[r2SCAN+rVV10] Ni(SCN)₂ (C2/m): magnetic moment = 0.0 μB per atom
[r²SCAN] Be₂ZnP₂ (P4̄m2): magnetic moment = 0.0 μB per atom
[r2SCAN+rVV10] Cu₂FeAlTe₄ (P4̄m2): magnetic moment = 0.0 μB per atom
[r²SCAN] PbY₂ZrO₆ (R3): magnetic moment = 0.0 μB per atom
[r²SCAN] Pa₂GeS (P4/mmm): magnetic moment = 0.0 μB per atom
[r²SCAN] PrH₃ (Pnnm) (remark: 4f moments left out): magnetic moment = 0.0 μB per atom
[vdW-DF3-opt2] AgCuSb₂Te₂S₂ (Cmc2₁): magnetic moment = 0.0 μB per atom
[r²SCAN] Ba₃SrZn₂Ir₂O₁₂ (Pn3̄m): magnetic moment = 0.0 μB per atom
[r²SCAN] NiPd₆Se₄ (P2₁2₁2): magnetic moment = 0.0 μB per atom
[r2SCAN+rVV10] Cr2Mo2Te5 (C2/m) (remark: the magnetic order is undecided): magnetic moment = 0.0 μB per atom
[r2SCAN+rVV10] FeIrGa (Pnma): magnetic moment = 1.1 μB per atom
[r2SCAN+U] Ca₄NiO₅ (Pmma) (remark: the magnetic order is undecided): magnetic moment = 0.0 μB per atom
[r²SCAN] MnC₄N₆ (Pnnm): magnetic moment = 0.0 μB per atom
[r²SCAN] Y₂RhSb (Pnma): magnetic moment = 0.1 μB per atom
[r2SCAN+rVV10] Hf₂S₅ (Pmma): magnetic moment = 0.0 μB per atom
[r2SCAN+U] NiSi₂O₅ (C2/c) (remark: the magnetic order is undecided): magnetic moment = 0.2 μB per atom